Formula  Method  Result
PtO$_{2}$ (110)/InSb (110) heterostructure  r2SCAN+rVV10 with HSE06 band edges  valence-band edge of PtO$_{2}$ above that of InSb -1.13 eV; conduction-band edge of PtO$_{2}$ above that of InSb 0.90 eV
Zn$_{2}$SnO$_{4}$ (001) [spinel (100)]/SnF$_{3}$ (100) heterostructure  r2SCAN+rVV10 with HSE06 band edges  valence-band edge of Zn$_{2}$SnO$_{4}$ above that of SnF$_{3}$ 0.83 eV; conduction-band edge of Zn$_{2}$SnO$_{4}$ above that of SnF$_{3}$ -0.32 eV